formula & symmetry & system & theory & remark & result \\
\hline
TiAgZn$_{6}$ & P4/mmm & $\mathrm{Zr_{Ti}}$ center, substitution level 1/4 & r²SCAN+SOC & doubtful: it includes the strain energy of another functional's geometry & substitution energy -0.26 eV \\
Zr$_{3}$Al$_{2}$O & P4$_{1}$32 & - & GGA-PBEsol & - & frequency of the lowest Γ-point optical mode (negative values denote imaginary frequencies) 121.8 cm-1 \\
Ti$_{4}$N & Cmmm & $\mathrm{V_{Ti}}$[0] center (14-fold site), supercell of 30 atoms, under titanium-rich conditions & TM & doubtful: it includes the strain energy of another functional's geometry & energy of formation 3.55 eV \\
MoRh5Ga4 & P4/mmm & (101) surface, 11.3 Å film & r²SCAN+rVV10 & - & density of states N(E) averaged over approximately E$_{F}$ ± 0.2 eV 0.495 states/eV per atom \\
LaRhIn$_{2}$ & Cmcm & (001) face, 4.0 Å slab & optB88-vdW & - & WF 3.92 eV \\
Nb$_{5}$Mo$_{4}$Al & P4/mmm & (101) face, 9.5 Å slab & r2SCAN meta-GGA & - & E$_{surf}$ 2.98 J m-2 \\
In$_{4}$P$_{3}$As & P-4m2 & - & DFT-LDA & - & calculated E$_{LUMO}$ − E$_{HOMO}$ 0.126 eV \\
ScRh6Ga5 & C2/m & - & GGA-PBEsol & - & density of states N(E) averaged over approximately E$_{F}$ ± 0.4 eV 0.378 states/eV per atom \\